Relaxed structures from a DFT study of Cu on Zn's site next to Si on Zn's site in ZnO (P63mc)

They can include metastable forms, forms that only their symmetry keeps from distorting, and reference structures, such as a clean host or a free molecule. Many lattices were held, and may come from another functional. Learned potentials proposed many of the starting structures, and made any amorphous part.

A supercell with the defect (1 Cu, 36 O, 1 Si and 34 Zn atoms, charge +2, net moment 1 μB), relaxed in r2SCAN:
72
Lattice="1.6177 -8.4059 -5.2115 -1.6177 8.4059 -5.2115 9.7063 0 -5.2115" pbc="T T T"
O 8.073 -0.913 -13.674
Zn 9.708 -1.87 -13.093
Zn 8.095 0.953 -13.014
O 8.064 -4.692 -11.053
O 6.439 -1.887 -11.086
O 9.668 -1.852 -11.123
O 4.847 0.914 -11.08
O 6.453 3.77 -11.065
O 8.062 0.945 -11.04
O 8.064 6.544 -11.047
Zn 6.451 -3.752 -10.411
Zn 9.694 -3.731 -10.449
Zn 1.637 -0.948 -10.441
Zn 4.842 -0.94 -10.418
Zn 8.039 -0.926 -10.438
Zn 3.238 1.859 -10.396
Zn 6.448 1.89 -10.426
Zn 4.837 4.64 -10.42
Zn 8.1 4.661 -10.432
O 8.081 -6.542 -8.461
O 9.719 -3.715 -8.471
O 1.643 -0.963 -8.456
O 1.643 4.676 -8.46
O 4.832 4.676 -8.461
O 8.073 4.661 -8.458
O 3.249 -3.718 -8.431
O 6.474 -3.723 -8.424
O 4.859 -0.944 -8.447
O 8.085 -0.938 -8.442
O 3.237 1.84 -8.4
O 0 1.875 -8.446
O 6.442 1.863 -8.433
Zn 6.472 -1.864 -7.858
Zn 4.853 0.909 -7.853
Zn 8.095 0.951 -7.851
Zn 6.475 -7.436 -7.819
Zn 1.615 -4.653 -7.833
Zn 4.855 -4.683 -7.828
Zn 8.109 -4.661 -7.835
Zn 3.242 -1.863 -7.801
Zn 9.704 -1.867 -7.802
Zn 1.593 0.898 -7.833
Zn 0.009 3.746 -7.83
Zn 3.234 3.717 -7.801
Zn 6.461 3.74 -7.827
Zn 1.624 6.516 -7.841
Zn 4.9 6.514 -7.827
O 8.09 0.958 -5.869
O 0.017 3.74 -5.85
O 1.641 6.521 -5.886
O 3.232 -7.467 -5.801
O 4.862 -4.683 -5.848
O 1.638 -4.614 -5.848
O 3.58 -1.784 -5.771
O 1.578 0.847 -5.838
O 3.248 3.645 -5.821
O 6.274 -1.709 -5.742
O 4.86 0.624 -5.746
Zn 1.62 -6.496 -5.212
Zn 3.262 -3.738 -5.213
Si 4.88 -0.957 -5.216
Zn 8.129 -0.871 -5.204
Zn 3.17 1.794 -5.201
Zn -0.022 1.884 -5.22
Zn 6.506 1.871 -5.205
Zn 1.638 4.657 -5.206
Cu 1.286 -0.85 -5.029
O 4.876 -0.937 -3.546
O 1.661 -0.895 -3.179
O 3.241 1.844 -3.249
O 0.009 1.881 -3.243
Zn 1.608 0.985 -2.548

A supercell with the defect (1 Cu, 36 O, 1 Si and 34 Zn atoms, charge +2, net moment 1 μB), relaxed in HSE06:
72
Lattice="1.6177 -8.4059 -5.2115 -1.6177 8.4059 -5.2115 9.7063 0 -5.2115" pbc="T T T"
O 8.075 -0.916 -13.671
Zn 9.708 -1.874 -13.086
Zn 8.095 0.951 -13.014
O 6.442 -1.884 -11.089
O 9.682 -1.851 -11.11
O 4.848 0.914 -11.081
O 6.45 3.769 -11.06
O 8.062 -4.696 -11.05
O 8.067 0.942 -11.04
O 8.061 6.546 -11.045
Zn 6.453 -3.749 -10.413
Zn 9.693 -3.735 -10.446
Zn 1.632 -0.947 -10.437
Zn 4.844 -0.941 -10.426
Zn 8.046 -0.929 -10.439
Zn 3.237 1.855 -10.401
Zn 6.452 1.886 -10.428
Zn 4.834 4.635 -10.413
Zn 8.095 4.664 -10.43
O 8.081 -6.54 -8.455
O 9.718 -3.716 -8.467
O 4.859 -0.943 -8.451
O 1.641 4.674 -8.458
O 4.833 4.674 -8.457
O 8.073 4.66 -8.455
O 3.248 -3.719 -8.431
O 6.474 -3.72 -8.423
O 1.643 -0.963 -8.449
O 8.085 -0.937 -8.442
O 3.238 1.84 -8.403
O -0.001 1.872 -8.447
O 6.442 1.861 -8.433
Zn 6.47 -1.86 -7.863
Zn 4.853 0.908 -7.859
Zn 6.474 -7.43 -7.821
Zn 1.615 -4.656 -7.832
Zn 4.855 -4.68 -7.829
Zn 8.108 -4.658 -7.831
Zn 3.248 -1.864 -7.814
Zn 9.704 -1.868 -7.802
Zn 1.594 0.902 -7.834
Zn 8.093 0.95 -7.848
Zn 0.006 3.742 -7.829
Zn 3.233 3.715 -7.8
Zn 6.463 3.736 -7.824
Zn 1.61 6.514 -7.842
Zn 4.899 6.512 -7.831
O 8.087 0.956 -5.864
O 1.638 6.526 -5.886
O 3.231 -7.469 -5.805
O 4.862 -4.684 -5.847
O 1.64 -4.615 -5.845
O 3.569 -1.773 -5.763
O 1.583 0.856 -5.833
O 0.013 3.743 -5.849
O 3.247 3.654 -5.819
O 6.262 -1.708 -5.738
O 4.858 0.622 -5.743
Zn 1.621 -6.5 -5.215
Zn 3.267 -3.747 -5.209
Si 4.875 -0.954 -5.213
Zn 8.125 -0.871 -5.201
Zn 3.171 1.806 -5.196
Zn -0.024 1.888 -5.218
Zn 6.509 1.871 -5.198
Zn 1.634 4.66 -5.209
Cu 1.343 -0.852 -5.07
O 4.872 -0.936 -3.548
O 1.655 -0.899 -3.199
O 3.239 1.848 -3.245
O 0.006 1.878 -3.24
Zn 1.607 0.976 -2.555

A supercell with the defect (1 Cu, 36 O, 1 Si and 34 Zn atoms, charge +2, net moment 1 μB), relaxed in PBEsol:
72
Lattice="1.6177 -8.4059 -5.2115 -1.6177 8.4059 -5.2115 9.7063 0 -5.2115" pbc="T T T"
O 8.077 -0.913 -13.671
Zn 9.715 -1.866 -13.086
Zn 8.095 0.952 -13.013
O 8.071 -4.684 -11.051
O 6.445 -1.887 -11.086
O 9.674 -1.842 -11.119
O 4.847 0.914 -11.083
O 6.452 3.771 -11.063
O 8.059 0.947 -11.041
O 8.065 6.544 -11.047
Zn 6.451 -3.753 -10.412
Zn 9.701 -3.72 -10.445
Zn 1.64 -0.949 -10.447
Zn 4.845 -0.94 -10.422
Zn 8.044 -0.923 -10.436
Zn 3.239 1.857 -10.4
Zn 6.446 1.892 -10.427
Zn 4.834 4.636 -10.416
Zn 8.098 4.664 -10.429
O 8.081 -6.54 -8.46
O 9.718 -3.716 -8.47
O 1.645 -0.964 -8.462
O 4.859 -0.943 -8.451
O 1.642 4.669 -8.461
O 4.833 4.674 -8.458
O 8.075 4.665 -8.456
O 3.247 -3.722 -8.434
O 6.471 -3.727 -8.427
O 8.079 -0.938 -8.441
O 3.237 1.839 -8.406
O -0.001 1.873 -8.448
O 6.443 1.867 -8.434
Zn 6.467 -1.867 -7.858
Zn 4.855 0.909 -7.857
Zn 8.092 0.95 -7.85
Zn 6.474 -7.435 -7.823
Zn 1.614 -4.654 -7.832
Zn 4.852 -4.686 -7.83
Zn 8.108 -4.66 -7.832
Zn 3.245 -1.864 -7.804
Zn 9.694 -1.869 -7.802
Zn 1.594 0.894 -7.839
Zn 0.008 3.742 -7.828
Zn 3.234 3.714 -7.802
Zn 6.465 3.741 -7.824
Zn 1.624 6.508 -7.842
Zn 4.905 6.512 -7.827
O 4.861 -4.685 -5.851
O 1.571 0.851 -5.852
O 8.091 0.96 -5.869
O 1.645 6.518 -5.885
O 3.231 -7.467 -5.802
O 1.638 -4.613 -5.849
O 3.579 -1.793 -5.783
O 4.862 0.637 -5.75
O 3.248 3.642 -5.821
O 0.013 3.739 -5.849
O 6.29 -1.714 -5.746
Zn 1.621 -6.494 -5.213
Zn 3.263 -3.736 -5.214
Si 4.883 -0.958 -5.22
Zn 8.134 -0.867 -5.201
Zn 3.162 1.791 -5.204
Zn -0.023 1.881 -5.222
Zn 6.514 1.879 -5.201
Zn 1.637 4.655 -5.207
Cu 1.271 -0.832 -4.998
O 4.876 -0.939 -3.538
O 3.234 1.839 -3.253
O 1.655 -0.904 -3.159
O 0.006 1.88 -3.244
Zn 1.603 0.983 -2.548

A supercell with the defect (1 Cu, 36 O, 1 Si and 34 Zn atoms, charge +2, net moment 1 μB), relaxed in RPBE:
72
Lattice="1.6177 -8.4059 -5.2115 -1.6177 8.4059 -5.2115 9.7063 0 -5.2115" pbc="T T T"
O 8.068 -0.91 -13.682
Zn 9.705 -1.871 -13.111
Zn 8.093 0.953 -13.013
O 8.057 -4.688 -11.053
O 6.439 -1.882 -11.078
O 9.671 -1.858 -11.141
O 4.844 0.915 -11.073
O 6.449 3.775 -11.068
O 8.063 6.54 -11.053
O 8.06 0.946 -11.038
Zn 9.69 -3.729 -10.454
Zn 1.641 -0.952 -10.453
Zn 6.446 -3.747 -10.404
Zn 4.844 -0.935 -10.399
Zn 8.053 -0.928 -10.438
Zn 3.237 1.866 -10.39
Zn 6.446 1.897 -10.425
Zn 4.834 4.652 -10.424
Zn 8.105 4.656 -10.441
O 8.079 -6.542 -8.461
O 9.723 -3.713 -8.476
O 1.642 -0.968 -8.467
O 1.645 4.675 -8.463
O 4.828 4.683 -8.461
O 8.071 4.656 -8.466
O 3.248 -3.717 -8.423
O 6.474 -3.724 -8.418
O 4.854 -0.944 -8.428
O 8.087 -0.939 -8.441
O 3.234 1.841 -8.394
O -0.002 1.875 -8.449
O 6.441 1.869 -8.432
Zn 8.096 0.954 -7.862
Zn 6.476 -7.443 -7.813
Zn 1.612 -4.658 -7.84
Zn 4.855 -4.69 -7.829
Zn 8.115 -4.661 -7.839
Zn 3.232 -1.863 -7.784
Zn 6.474 -1.864 -7.846
Zn 9.715 -1.861 -7.812
Zn 1.589 0.891 -7.841
Zn 4.854 0.915 -7.842
Zn 0.013 3.747 -7.832
Zn 3.234 3.719 -7.798
Zn 6.456 3.746 -7.827
Zn 1.646 6.513 -7.833
Zn 4.896 6.522 -7.819
O 1.634 -4.613 -5.854
O 8.085 0.96 -5.878
O 0.025 3.733 -5.852
O 1.652 6.517 -5.878
O 3.231 -7.465 -5.795
O 4.855 -4.677 -5.848
O 3.545 -1.761 -5.752
O 1.585 0.828 -5.85
O 3.25 3.639 -5.816
O 6.265 -1.71 -5.743
O 4.861 0.635 -5.743
Zn 1.614 -6.494 -5.217
Zn 3.253 -3.728 -5.217
Si 4.871 -0.951 -5.212
Zn 8.125 -0.872 -5.217
Zn 3.169 1.783 -5.208
Zn -0.007 1.869 -5.231
Zn 6.499 1.873 -5.208
Zn 1.643 4.654 -5.198
Cu 1.308 -0.886 -5.023
O 4.88 -0.931 -3.537
O 3.244 1.841 -3.253
O 0.015 1.877 -3.252
O 1.68 -0.898 -3.162
Zn 1.611 0.986 -2.545
